[PBE+D3] Sn2S3Te [P3m1]: average DOS within approximately ±0.4 eV of the Fermi level = 0.264 states/eV per atom
[PBEsol] ScV2Ni2N5 [Cmmm]: average DOS within approximately ±0.4 eV of the Fermi level = 0.632 states/eV per atom
[PBEsol] Ti2ZrCN2 [I4mm]: average DOS within approximately ±0.4 eV of the Fermi level = 0.316 states/eV per atom
[r²SCAN] Ti2ZrNbSi8 [Cm]: average DOS within approximately ±0.4 eV of the Fermi level = 0.320 states/eV per atom, formation energy referenced to the Amm2 phases of TiNbSi4 and TiZrSi4 = 4.938 meV atom⁻¹
[SCAN] lanthanum hexaboride (LaB6) [Pm-3m] (remark: doubtful): average DOS within approximately ±0.4 eV of the Fermi level = 0.126 states/eV per atom
[r²SCAN] ZrVS4 [P-6m2], arsenic substituting for sulfur (next to 3 Zr), +1% biaxial strain in the (0001) plane, 1/16 doping: average DOS within approximately ±0.4 eV of the Fermi level = 0.410 states/eV per atom, spin polarization near the Fermi level = 9.80 %, M_tot per cell = 4.762 Bohr magnetons, maximum site-projected spin moment = 1.101 Bohr magnetons
[r²SCAN] Ag3Zn3CdSn [Pmm2], Sb substituting for Sn, 1 in 4: average DOS within approximately ±0.4 eV of the Fermi level = 0.287 states/eV per atom
[rVV10] WMoTe4 [Pmn2_1]: average DOS within approximately ±0.4 eV of the Fermi level = 0.334 states/eV per atom